{"compound": "CuPt6Co5", "system": "(010) film, approximately 11 Å in thickness, {110}-oriented in the parent tetragonal frame, iron in place of the outermost cobalt", "method": "HISS", "remark": "doubtful: the cells may be in different spin or electronic states, so their differences needn't come from the stated change", "largest on-site spin moment [μ_B]": 3.709}
{"compound": "GaIn2As3", "space_group": "P21", "system": "substitutional Si on the Ga site (Si_{Ga}), site fraction 1/4", "method": "HSE06", "calculated largest gap near E_F [eV]": 0.432, "calculated occupied-unoccupied gap [eV]": 0.000}
{"compound": "LaC8(10-11) slab", "space_group": "P6/mmm", "system": "d_slab = 6.3 Å", "method": "LDA", "workfunction [eV]": 2.30}
{"compound": "Ta6Nb5", "space_group": "C2/m", "method": "HISS", "calculated band-gap energy [eV]": 0.00}
{"compound": "GaAl3P3As", "system": "(11-20) film, about 10 Å thick (on the ordered crystal's own axes)", "method": "LDA", "E_vac − E_VBM [eV]": 5.72}
{"compound": "CuSr2", "system": "(110) film, ≈8 Å thick, Cu → Mg substitution at the outermost Cu sites", "method": "EV93", "electronic DOS in a window of about ±0.2 eV centered on the Fermi energy [states/eV per atom]": 1.261}
{"compound": "CuPd2Mg", "space_group": "P4/mmm", "method": "HSE06", "electronic DOS in a window of about ±0.4 eV centered on the Fermi energy [states/eV per atom]": 0.177}
{"compound": "AlNiRh2", "space_group": "Fm-3m", "method": "r2SCAN", "electronic DOS in a window of about ±0.4 eV centered on the Fermi energy [states/eV per atom]": 0.703, "degree of spin polarisation around E_F [%]": -70.10, "largest on-site spin moment [μ_B]": 1.099}
{"compound": "Bi2Hg(11-20) slab", "space_group": "P-3m1", "system": "d_slab = 9.0 Å", "method": "PBEsol", "surface energy γ [J/m^2]": 0.37}
{"compound": "HfAg2RbCsSe4", "space_group": "P2", "system": "neutral Rb monovacancy (V_{Rb}), supercell size: 36 atoms, reference: pure elements", "method": "PET-OMAD-S (machine-learned potential)", "formation enthalpy [eV]": 2.39}
{"compound": "Tl2RbF7", "space_group": "Cmmm", "method": "PET-MAD-S 1.6 (machine-learned potential)", "formation enthalpy [eV/atom]": -2.29}
{"compound": "Sn5Ge11", "space_group": "P-4m2", "system": "neutral Sn monovacancy (V_{Sn}) (site 2 of 3), 32 atoms per supercell", "method": "AM05", "calculated occupied-unoccupied gap [eV]": 0.000}
{"compound": "Ruddlesden-Popper ZrBa2O4(1 0 0) slab", "space_group": "I4/mmm", "system": "d_slab = 6.3 Å", "method": "WC", "E_vac − E_VBM [eV]": 3.17}
{"compound": "spinel Mg2SiO4", "system": "substitutional Be on the Si site (Be_{Si}), site fraction 1/4", "method": "r2SCAN", "unit-cell edge length a [Å]": 8.068, "average bond length at the dopant site (4 nearest neighbors) [Å]": 1.694, "change in average atomic volume [%]": 0.257}
{"compound": "Y4TeSe2", "space_group": "R-3m", "system": "neutral Y monovacancy (V_{Y}) (6-fold site), 28 atoms per supercell", "method": "r²SCAN+SOC", "electronic DOS in a window of about ±0.4 eV centered on the Fermi energy [states/eV per atom]": 0.609}
{"compound": "Co4Fe", "system": "(0001) film, approx. thickness: 8 Å, orientation: {111} (parent cubic basis), substitution: Mn for outermost Co", "method": "vdW-DF2", "workfunction [eV]": 4.14}
{"compound": "Bi2SrBaLi2(11-20) slab", "space_group": "P-3m1", "system": "d_slab = 4.9 Å", "method": "PET-OMat-S (machine-learned potential)", "surface energy γ [J/m^2]": 0.45}
{"compound": "Sc3Zn4SnSi", "space_group": "P-6", "method": "WC", "formation enthalpy [eV/atom]": -0.59}
{"compound": "L12 PdCu3", "space_group": "Pm-3m", "system": "Nb substituting for Cu, 1 in 24", "method": "r2SCAN", "electronic DOS in a window of about ±0.4 eV centered on the Fermi energy [states/eV per atom]": 0.306}
{"compound": "Si2Sb2TeS5", "space_group": "P1", "method": "HSEsol", "lowest photon energy hν with α ≥ 10 μm⁻¹ [eV]": 2.050, "reflectance (589 nm) [%]": 39.42, "index of refraction n for 589 nm light": 4.309, "optical extinction coefficient at a wavelength of 589 nm": 0.519, "index of refraction n for 193 nm light": 1.802, "optical extinction coefficient at a wavelength of 193 nm": 1.792}
{"compound": "Ni2Co5Rh", "space_group": "Pmmn", "system": "neutral Ni monovacancy (V_{Ni}), supercell size: 32 atoms, reference: pure elements", "method": "PBEsol", "formation enthalpy [eV]": 2.00}
{"compound": "AmCl3(0001) slab", "space_group": "P63/m", "system": "d_slab = 4.1 Å", "method": "PBEsol", "magnetic moment per atom [μ_B/atom]": 1.50}
{"compound": "rock-salt TmAs(1 1 0) slab", "system": "d_slab = 6.1 Å", "method": "PBEsol", "average nearest-neighbor distance ⟨d_NN⟩ [Å]": 2.813, "z_max − z_min of the slab's atomic positions [Å]": 4.077, "shortest interatomic distance [Å]": 2.771}
{"compound": "Hf4GeC2Bi", "space_group": "P-6m2", "system": "substitutional Si on the Ge site (Si_{Ge}), site fraction 1/4", "method": "PET-MAD-S 1.6 (machine-learned potential)", "substitution energy [eV]": 0.21}